First-principles data

When Mn diffusion along the Σ5 (210)[001] symmetric tilt grain boundary in fcc Rh is calculated with RPBE (remark: the same calculation in r2SCAN missed its lab check), the energy of substitutional Mn relative to the lowest-energy Mn configuration there is 0.00 eV, the energy of the Mn_Rh–v_Rh pair above the most favourable Mn configuration there is 0.93 eV and the energy difference between the Mn interstitial or interstitialcy and the most stable state of Mn there is 0.64 eV.